Computed values

[PBEsol on HSE06 geometries] baddeleyite-type hafnium oxide, Al at the Hf position neighboring Nb at the Hf position, charge -1, spin 1/2, about C1 symmetry, nucleus: O with 1 Nb at 2.02 Å and 2 Hf at 2.08 to 2.12 Å, 2.02 Å from the atom with the most spin: a_iso(¹⁷O) = 3.98 MHz, ¹⁷O dipolar hyperfine coupling T (A∥ = a_iso + 2T) = -3.45 MHz, ¹⁷O NQCC = -1.22 MHz, Voronoi atomic spin population ρ = 0.029 electrons
[DFT-HSE06] α-alumina (space group R3̄c, no. 167), Os at the Al position, charge +3, spin 1, about C1 symmetry, nucleus: O with 1 Os at 1.94 Å and 3 Al at 1.94 to 2.15 Å, 1.94 Å from the atom with the most spin: a_iso(¹⁷O) = -2.91 MHz, ¹⁷O dipolar hyperfine coupling T (A∥ = a_iso + 2T) = -5.37 MHz, ¹⁷O NQCC = 3.69 MHz, quadrupolar asymmetry parameter ηQ = 0.73, Voronoi atomic spin population ρ = 0.066 electrons, s-projected spin magnetization within the atom's PAW sphere = 0.001 electrons
[DFT-HSE06] monoclinic zirconia, Ge at the Zr position neighboring Ti at the Zr position, charge +1, spin 1/2, about C1 symmetry, nucleus: O with 3 Zr at 2.12 to 2.22 Å and 1 Ti at 2.37 Å, 2.51 Å from the atom with the most spin (remark: a lower, rearranged state exists): a_iso(¹⁷O) = -5.37 MHz, ¹⁷O dipolar hyperfine coupling T (A∥ = a_iso + 2T) = -3.46 MHz, ¹⁷O NQCC = -0.96 MHz, quadrupolar asymmetry parameter ηQ = 0.50, Voronoi atomic spin population ρ = 0.017 electrons, s-projected spin magnetization within the atom's PAW sphere = 0.001 electrons